First-principles data

amorphous In-Ga oxide (In:Ga = 2:1), In atom (neighbours O at 2.11, 2.12, 2.17, 2.19, 2.21 and 2.25 Å; nearest metal In at 3.05 Å; 3.69 Å from the defect) at an O vacancy (charge +2; the missing O was bonded to 2 In and 2 Ga; nearest metals In at 1.8 Å, Ga at 2.1 Å, In at 2.2 Å, Ga at 2.6 Å and Ga at 3.4 Å) / r²SCAN ΔSCF (remark: not checked against measurements; a learned potential made the glass; includes a lasting rearrangement of the glass; without the cell's charged background, about 0.2 eV higher per unit of positive charge) / In 3d core-level shift (CLS) from the mean In binding energy in the pristine film: -0.62 eV
a-HfO₂ on a-In₂O₃, In atom (bonded to 4 O at 2.04 to 2.20 Å and 2 F at 2.30 to 2.37 Å; bonded to the added F; 4.4 Å into the amorphous In2O3 from the interface) at an O vacancy with added 2 F (charge 0; 5.5 Å into the amorphous In2O3 from the interface) in a stack / HSE06 ΔSCF (remark: atoms' shifts narrowly missed their lab check; one small model of the interface; includes a wider rearrangement of the stack) / In 3d BE shift vs. the same atom without the defect: 0.29 eV
amorphous In-Ga-Zn-O (In:Ga:Zn = 2:3:1), In atom (with a share of the trapped electrons; neighbours O at 2.06, 2.14 and 2.15 Å; nearest metal In at 2.84 Å; 1.44 Å from the defect) at an O vacancy (charge 0; the missing O was bonded to 3 In; nearest metals In at 1.4 Å, In at 2.1 Å, In at 2.2 Å, Ga at 3.1 Å and Zn at 3.3 Å) / HSE06 ΔSCF on r²SCAN geometries (remark: not checked against measurements; a learned potential made the glass) / In 3d core-level shift (CLS) from the mean In binding energy in the pristine film: -0.57 eV
amorphous In-Ga-Zn-O (In:Ga:Zn = 5:1:6), In atom (neighbours O at 2.08, 2.11, 2.24, 2.26, 2.27 and 2.29 Å; nearest metal In at 3.07 Å; 2.6 Å from the defect) at interstitial H (charge +1; as a hydroxyl; nearest metals In at 2.4 Å, Zn at 2.5 Å, In at 2.6 Å, In at 2.7 Å and In at 3.0 Å) / r²SCAN ΔSCF (remark: not checked against measurements; a learned potential made the glass; without the cell's charged background, about 0.2 eV higher per unit of positive charge) / In 3d core-level shift (CLS) from the mean In binding energy in the pristine film: 0.30 eV
amorphous In-Ga-Zn oxide (In:Ga:Zn = 3:2:1), nearest metal to an H on metal at interstitial H (charge -1) / LAK ΔSCF on r²SCAN geometries (remark: not checked against measurements; a learned potential made the glass; without the cell's charged background, about 0.2 eV higher per unit of positive charge; some sites aren't minima in HSE06; some sites include a lasting rearrangement of the glass; most sites probably have a lower form) / average In 3d binding energy shift for 16 sites occupied by In, with respect to the In average in the defect-free film: -0.10 eV / lower end of the range of In 3d binding-energy shifts ΔEb at 16 In sites (zero at the In mean of the film without defects): -0.84 eV / ΔBE(In 3d) relative to the In mean in the defect-free film (max of 16 In sites): 0.35 eV / average In 3d BE shift for the 5 sites with 4 O and 1 H nearest neighbors (vs. the In mean in the defect-free film): -0.17 eV / average In 3d BE shift for the 10 sites with 5 O and 1 H nearest neighbors (vs. the In mean in the defect-free film): -0.04 eV
amorphous indium-gallium oxide (1:2 In:Ga), In atom (with a share of the trapped electrons; neighbours O at 2.13, 2.24, 2.27 and 2.44 Å; nearest metal In at 2.94 Å; 1.9 Å from the defect) at an O vacancy holding one H (charge -1; as H on metal; the missing O was bonded to 2 In and 1 Ga; nearest metals In at 1.9 Å, In at 1.9 Å, Ga at 1.9 Å, In at 3.3 Å and Ga at 3.5 Å) / HSE06 ΔSCF on r²SCAN geometries (remark: not checked against measurements; a learned potential made the glass; metals trap two of the electrons, and in HSE06 such forms are almost never as stable as charge +1; without the cell's charged background, about 0.2 eV higher per unit of positive charge) / In 3d core-level shift (CLS) from the mean In binding energy in the pristine film: -0.44 eV
amorphous In-Ga-Zn-O (In:Ga:Zn = 2:1:2), In atom (with a share of the trapped electrons; neighbours O at 2.17, 2.20 and 2.42 Å; nearest metal Ga at 3.08 Å; 2.93 Å from the defect) at interstitial H (charge -1; as a hydroxyl; nearest metals In at 2.6 Å, In at 2.6 Å, Zn at 2.8 Å, In at 2.9 Å and Zn at 3.1 Å) / LAK ΔSCF on r²SCAN geometries (remark: not checked against measurements; a learned potential made the glass; it may ionize in a larger cell; metals trap two of the electrons, and in HSE06 such forms are almost never as stable as charge +1; without the cell's charged background, about 0.2 eV higher per unit of positive charge) / In 3d core-level shift (CLS) from the mean In binding energy in the pristine film: -0.70 eV
amorphous In-Zn oxide (In:Zn = 1:3), In atom (with a share of the trapped electrons; neighbours O at 2.20, 2.28, 2.29 and 2.31 Å; nearest metal Zn at 2.73 Å; 1.7 Å from the defect) at an O vacancy with one H 3.4 Å away (charge -1; as H on metal; the missing O was bonded to 3 In and 1 Zn; the metals nearest to the vacant site are In at 1.7 Å, Zn at 2.0 Å, Zn at 2.2 Å, Zn at 2.7 Å and Zn at 3.0 Å) / LAK ΔSCF on r²SCAN geometries (remark: not checked against measurements; a learned potential made the glass; it may ionize in a larger cell; metals trap two of the electrons, and in HSE06 such forms are almost never as stable as charge +1; without the cell's charged background, about 0.2 eV higher per unit of positive charge) / In 3d core-level shift (CLS) from the mean In binding energy in the pristine film: -0.34 eV
amorphous In-Ga-Zn-O (In:Ga:Zn = 1:3:6), metal with a share of the trapped electrons at an O vacancy (charge 0) / HSE06 ΔSCF on r²SCAN geometries (remark: not checked against measurements; a learned potential made the glass; some sites may ionize in a larger cell) / average In 3d binding energy shift for 5 sites occupied by In, with respect to the In average in the defect-free film: -0.38 eV / lower end of the range of In 3d binding-energy shifts ΔEb at 5 In sites (zero at the In mean of the film without defects): -0.88 eV / ΔBE(In 3d) relative to the In mean in the defect-free film (max of 5 In sites): 0.11 eV / 1-standard-deviation spread of the In 3d XPS chemical shift over the 5 sites at which that atom is indium: 0.40 eV
amorphous In₂O₃, In atom (with a share of the trapped electrons; neighbours O at 2.11, 2.24, 2.36 and 2.37 Å; nearest metal In at 2.82 Å; 2.71 Å from the defect) at interstitial H (charge -1; as a hydroxyl; nearest metals In at 2.5 Å, In at 2.6 Å, In at 2.7 Å, In at 2.8 Å and In at 2.9 Å) / HSE06 ΔSCF on r²SCAN geometries (remark: not checked against measurements; a learned potential made the glass; it may ionize in a larger cell; metals trap two of the electrons, and in HSE06 such forms are almost never as stable as charge +1; includes a lasting rearrangement of the glass; without the cell's charged background, about 0.2 eV higher per unit of positive charge) / In 3d core-level shift (CLS) from the mean In binding energy in the pristine film: 0.05 eV
amorphous In-Ga-Zn-O (In:Ga:Zn = 4:1:1), In atom (with a share of the trapped electrons; neighbours O at 2.10, 2.14 and 2.15 Å; nearest metal Zn at 2.63 Å; 2.47 Å from the defect) at interstitial H (charge -1; as a hydroxyl; nearest metals Zn at 2.4 Å, In at 2.5 Å, Zn at 2.7 Å, In at 2.8 Å and In at 3.0 Å) / r²SCAN ΔSCF (remark: not checked against measurements; a learned potential made the glass; it may ionize in a larger cell; metals trap two of the electrons, and in HSE06 such forms are almost never as stable as charge +1; without the cell's charged background, about 0.2 eV higher per unit of positive charge) / In 3d core-level shift (CLS) from the mean In binding energy in the pristine film: -0.62 eV
amorphous HfO2 on amorphous InGa3Zn2O8, In atom (bonded to 6 O at 2.09 to 2.38 Å; 2.3 Å from the defect's centre; 2.8 Å into the amorphous InGa3Zn2O8 from the interface) at interstitial H (charge +1; 0.9 Å into the amorphous InGa3Zn2O8 from the interface) in a stack / HSE06 ΔSCF (remark: atoms' shifts narrowly missed their lab check; one small model of the interface) / In 3d BE shift vs. the same atom without the defect: 0.47 eV